Calculations on Cu₂NiMg₈ [C2/m, No. 12] with r²SCAN yield a perceptual lightness L* of 91, a color coordinate a* of 0.00, a b* of 1 and a CIELAB chroma of 1. With r²SCAN, we obtain for Pt₂AcLiSi₂ [P3̄m1, No. 164] a perceptual lightness L* of 76, a color coordinate a* of -6, a b* of 4 and a CIELAB chroma of 7. Calculations on SnHf₆C [R3̄, No. 148] with r²SCAN yield a perceptual lightness L* of 75, a color coordinate a* of 2, a b* of 2 and a CIELAB chroma of 3. Calculations on La₆P₅F [C2/m, No. 12] with r2SCAN+rVV10 yield a perceptual lightness L* of 60, a color coordinate a* of -1, a b* of 1 and a CIELAB chroma of 1. Calculations on ZnNi₄N [C2/c, No. 15] with r²SCAN yield a perceptual lightness L* of 78, a color coordinate a* of 0.00, a b* of 6 and a CIELAB chroma of 6. Calculations on Y₆AsP₃Se₂ [C2/m, No. 12] with r²SCAN yield a perceptual lightness L* of 57, a color coordinate a* of 1, a b* of -8 and a CIELAB chroma of 8. Calculations on SrCaAu [I4mm] with r²SCAN yield a perceptual lightness L* of 89, a color coordinate a* of -8, a b* of 24 and a CIELAB chroma of 26. With r²SCAN, we obtain for Al₆IrBa [P4/mmm, No. 123] a perceptual lightness L* of 75, a color coordinate a* of -1, a b* of 0.00 and a CIELAB chroma of 1.